DFT results

Crystal, Space group, System, Method, Remark, Result
Cl-covered Ge(001)-2×1, -, "reaction P(SiH3)3(g) + Cl* → P(SiH3)2* + SiH3Cl(g) (exchange with a surface group; the two bonds swap partners) at a surface Ge atom, 2.56 nm² cell", r²SCAN+rVV10, -, P-Ge distance at the transition state (a bond that the reaction forms) 2.34 Å; Si-Cl distance at the transition state (a bond that the reaction forms) 2.30 Å; P-Si distance at the transition state (a bond that the reaction breaks) 2.43 Å; Ge-Cl distance at the transition state (a bond that the reaction breaks) 3.43 Å; lower bound on the transition state's imaginary frequency 162 cm-1
monoclinic HfO₂, P2₁/c, "Y atom occupying a Hf lattice site, charge +1, spin 1, about C1 symmetry, nucleus: O with 3 Hf at 2.09 to 2.25 Å and 1 O at 2.38 Å, 3.87 Å from the atom with the most spin", DFT-HSE06, "a lower, rearranged state exists", isotropic ¹⁷O hyperfine coupling a -24.8 MHz; axial ¹⁷O hyperfine coupling b (A∥ = a + 2b) -36.4 MHz; quadrupole coupling eQVzz/h of ¹⁷O -7.75 MHz; field-gradient asymmetry η 0.23; net spin on the atom (in its Voronoi cell) 0.458 electrons; net s spin on the atom (in its PAW sphere) 0.009 electrons
O vacancy near the amorphous-Al₂O₃/bixbyite-In₂O₃(001) interface, -, 0.0 Å into the bixbyite In2O3 from interface 1, DFT-HSE06, one site in one model; this method missed its lab check, transition level above valence band of bixbyite In2O3 (+2/0) 2.30 eV
the gas-phase ion-pair formation e⁻ + AlCl2Br → AlCl2⁺ + Br⁻ + e⁻, -, -, B2GP-PLYP-D3(BJ)//ωB97X-D3(BJ), not checked against measurements, thermochemical threshold energy at 0 K 8.78 eV
(112̄0) 180° domain boundary of R3c LiTaO₃, -, "the Y wall, at -1% biaxial strain across the polar axis", r²SCAN+rVV10, not checked against measurements, wall energy 90.4 mJ/m²; barrier for the whole wall to move one step 33.5 mJ/m²; field that removes the barrier for the whole wall to move at 0 K 4.3 MV/cm; change in polarization across the wall 126.5 μC/cm²; expansion across the wall 1 pm; largest Bloch-like polar displacement in the wall 0.03 Å
non-crystalline In–Ga–Zn oxide with [In]:[Ga]:[Zn] = 2:1:1, -, "In atom (bonded to 6 O; 3.96 Å from the defect) at an O vacancy holding one H (charge -1; as H on metal; the missing O was bonded to 2 In and 1 Ga; nearest metals In at 1.9 Å, Ga at 2.1 Å, In at 2.3 Å, Zn at 2.7 Å and Zn at 3.2 Å)", HSE06 on r²SCAN geometries, "such values missed their lab check, which had only other elements; a learned potential made the glass; it may ionize in a larger cell; metals trap two of the electrons, and in HSE06 such forms are almost never as stable as charge +1", quadrupole coupling C_Q of ¹¹⁵In -199 MHz
HfF4(100), -, "reaction Hf(py)* + 4 F* → Hf vacancy + HfF4(py)(g) (py = pyridine) at a top Hf atom (originally bonded to 6 F), 1.52 nm² cell", ωB97M-V//r²SCAN+rVV10, not checked against measurements, desorption energy of the etch product 4.43 eV
indium antimonide InSb, -, "Al interstitial, with the pure elements as reservoirs", rev-vdW-DF2 with HSE06 band edges, an unsure finite-size correction; a lower state may be missing; not checked against measurements, formation energy with Fermi level in mid gap 1.26 eV; most stable charge with Fermi level in mid gap 1 e
amorphous In-Zn-O with In:Zn = 1:1, -, "O atom (bonded to 2 In and 2 Zn; 2.82 Å from the defect) at an O vacancy holding one H (charge -1; as H on metal; the missing O was bonded to 1 In and 3 Zn; nearest metals Zn at 1.8 Å, Zn at 2.1 Å, In at 2.2 Å, Zn at 2.4 Å and Zn at 3.3 Å)", LAK on r²SCAN geometries, "such values missed their lab check; a learned potential made the glass; it may ionize in a larger cell; metals trap two of the electrons, and in HSE06 such forms are almost never as stable as charge +1", quadrupole coupling C_Q of ¹⁷O -2.58 MHz
aluminum substituting for nickel at the Σ5 (210)[001] symmetric tilt grain boundary in fluorite NiSi₂, -, one solute atom per 1.30 nm², DFT-r2SCAN, not checked against measurements; the fracture surfaces are metastable; the cut leaves faces that lie above the crystal's plain ones, Rice-Wang change in the work of separation per solute atom (negative if embrittling) (solute at its most stable site on either fracture surface) -0.89 eV; change in the work of separation per area (solute at its most stable site on either fracture surface) -0.11 J/m²; free-surface segregation energy from a substitutional site in bulk NiSi2 (negative if bound) (solute at its most stable site on either fracture surface) -2.85 eV
Cu, Fm-3m, "cleavage through a sheet of Mn on Cu sites in the (111) plane, 4.52 Mn per nm² or 1 per 4 primitive cells of the plane, neutral cell, cut between atomic planes 2.06 Å apart", DFT-r2SCAN, this method missed its lab check, "change in the relaxed work of separation per Mn atom (its segregation energy from the crystal to the new surface, negative if it embrittles) -0.21 eV; relative change in the relaxed work of separation (from the pure crystal's) -4.8 %"
first intermediate of Si–Ge bond scission in Si(GeH₃)(OH)₂-GeH₃ (SiGe cluster model) by NH₃ in water, -, "3 further explicit waters, etchant at 1 mol/L, associative path; at this point: adduct", B3LYP-D4/C-PCM, -, Si-Ge distance (bond to the leaving group) 2.406 Å; Si-N distance (new bond) 2.196 Å; angle between the new bond and the bond to the leaving group 87 degrees
zincblende SiGe, -, "Si self-interstitial, an ordered alloy, charge +1, spin 1/2, about C1 symmetry, nucleus: Ge with 5 Si at 2.39 to 2.76 Å and 2 Ge at 2.49 to 2.77 Å, part of the defect, 2.39 Å from the atom with the most spin", DD-PBE0 on HSE06 geometries, "this charge is never the stable one; sensitive to the k-mesh; rough, as it's sensitive to the k-mesh; the isotropic part lacks core polarization", isotropic ⁷³Ge hyperfine coupling a 2.94 MHz; axial ⁷³Ge hyperfine coupling b (A∥ = a + 2b) -5.08 MHz
α-Pd₃Nb, -, -, RPBE + Boltzmann transport with electron-phonon scattering, the same calculation in r2SCAN missed its lab check, "phonon-limited resistivity at 295 K (along a) 12.3 μΩ cm; phonon-limited resistivity at 295 K (along c) 22.7 μΩ cm; phonon-limited resistivity at 295 K (from the conductivity's mean over directions) 14.6 μΩ cm; electron mean free path at 295 K, as ρλ over the phonon-limited resistivity 9.25 nm"
gas-phase SiH₄ activation by Ni(PF₃)₃ through oxidative addition to yield NiH(SiH₃)(PF₃)₃, -, -, transition-state theory with Eckart tunneling on PW6B95-D3(BJ)//ωB97X-D3(BJ), "the same calculation in ωB97M-V missed its lab check on rates; part of the path wasn't followed, so the barrier may be higher; needs a change of spin, so may be far slower; may be far slower at low pressure; a path in another spin may be far faster", "log10 of the rate constant in cm³ molecule⁻¹ s⁻¹ (100 °C, triplet path, high-pressure limit) -36.8; log10 of the rate constant in cm³ molecule⁻¹ s⁻¹ (200 °C, triplet path, high-pressure limit) -31.6; log10 of the rate constant in cm³ molecule⁻¹ s⁻¹ (300 °C, triplet path, high-pressure limit) -28.2; log10 of the rate constant in cm³ molecule⁻¹ s⁻¹ (400 °C, triplet path, high-pressure limit) -25.8"
"(Zn, Si)-codoped w-Al₀.₇₅Sc₀.₂₅N with Zn on 2.08% and Si on 2.08% of cation sites", -, "stress-free, one quasi-random Al34Sc12SiZnN48 cell, lowest unconstrained path found for polarization reversal in 48 formula units", DFT (LDA), not checked against measurements, switching barrier 73.7 meV per formula unit
the gas-phase reaction YH3 → YH2 + H, -, -, a collision-limit estimate on ωB97M-V//PBE0-D3(BJ), not checked against measurements, log10 of an upper bound on the high-pressure rate constant in s⁻¹ (200 °C) -17.6; log10 of an upper bound on the high-pressure rate constant in s⁻¹ (300 °C) -11.7; log10 of an upper bound on the high-pressure rate constant in s⁻¹ (400 °C) -7.6
"RuCpEt(CO)2 adsorbed on hydroxylated monoclinic ZrO2(-111), with 4.5 bridging OH per nm²", -, "coverage 0.75 per nm², intact", r²SCAN+rVV10, -, "shortest bond from adsorbate O to surface Zr 2.59 Å; shortest hydrogen bond (O-H···O, from the surface's H to the acceptor) 1.92 Å; largest change in Ru-C bond length on adsorption -0.016 Å"
dissociation step AlH₂(N(CH₃)₃)(ad) → AlH₂(ad) + N(CH₃)₃(ad) on the Ru(0001) slab, -, -, r²SCAN+rVV10//rev-vdW-DF2, this method puts whole depositions too far uphill, reaction energy (each species adsorbed separately) 0.61 eV
Sc-Au-Sn compound Sc₂Au₂Sn, P4/mbm, -, DFT-r2SCAN, -, lattice constant a 7.605 Å; lattice constant c 3.518 Å
bcc-Mo ATGB Σ3 (332̄)/(1̄ 1̄ 14) (tilt axis [11̄0]), -, -, r²SCAN + Landauer transport, this method missed its lab check; may not be converged, specific resistance 0.858 fΩ m²; mean electron reflection probability (incident from the (33-2) grain) 50.5 %; mean electron reflection probability (incident from the (-1 -1 14) grain) 51.8 %; Landauer conductance per area 0.5962 ×10¹⁵ S/m²
amorphous InGaZnO4 of low density (5.24 g/cm³), -, "O atom (bonded to 2 Ga and 1 Zn at 1.81 to 1.95 Å), defect-free, quenched sample 8", r²SCAN with semicore states, such values missed their lab check; a learned potential made the glass, quadrupole coupling C_Q of ¹⁷O 3.97 MHz
B2 adsorbed on Al-terminated γ-TiAl(110), -, -, rev-vdW-DF2, -, shortest bond from adsorbate B to surface Ti 2.18 Å; shortest bond from adsorbate B to surface Al 2.21 Å; B-B bond length within the adsorbate 1.69 Å
"Cu_2 cluster on OH/H-terminated Si(100)-(2×1) (one OH and one H per dimer, all OH on the same side of the dimer row)", -, unreacted with the surface, HSE06+D3(BJ)//r²SCAN+rVV10, the same calculation in r2SCAN+rVV10 missed its lab check; an atom lies within the surface, energy of the heaped or upright form less the flat-lying form 0.27 eV